Calculated properties

Q: What does rev-vdW-DF2 give for the band of the antisymmetric Mo-F stretch of F bonded to Mo (the higher in wavenumber of 2 such; one mode per cell) at the reacting site after the step MoF6 → MoF5* + F* on clean Ir(111) surface (1.0 nm² surface cell) (remark: the product may have lower forms)?
A: The average length of the bonds undergoing the stretching vibration is 1.850 Å.

Task: estimate the r2SCAN-D4/SMD//B3LYP-D4 result for the aqueous cleavage of the Si-C bond of SiF3-CH=CH2 (a cluster model of a low-k film, as made or after a plasma) by F⁻ (1 M etchant, 3 more waters treated explicitly, associative channel, distinct from the lowest-lying path found) (remark: this method missed its lab check; rough, as a constrained structure stands in for a saddle).
Answer: maximum Gibbs energy rise from the reactants or any minimum to a later transition state at 25 °C 100.1 kJ mol⁻¹

Task: estimate the HISS result for H_i near the Al2SiO5/GaN(0001) interface (a-Al2SiO5/GaN(000-1) (N face) interface 2, 3.3 Å into the a-Al2SiO5, 1 O bonded at q = +1, 2 Al bonded at q = -1) (remark: one site in one model; shallow levels aren't counted; includes a wider rearrangement of the stack).
Answer: equilibrium trap charge state with the Fermi level at E_v of GaN 1 e and stable charge state at the CBM of GaN -1 e

Task: estimate the r2SCAN+rVV10 result for perovskite-type BaTiO3 in which lanthanum replaces 1 of the barium atoms and scandium replaces 1 of the titanium atoms in 8 formula units (one SQS supercell relaxed to zero stress, R3m symmetry) (remark: not checked against measurements).
Answer: average bond length at the Sc sites 2.094 Å, shortest Sc–ligand distance 2.080 Å, effective coordination number (ECoN) of Sc 6, largest Sc displacement magnitude u_max from ideal positions 0.07 Å and largest O displacement magnitude u_max from ideal positions 0.13 Å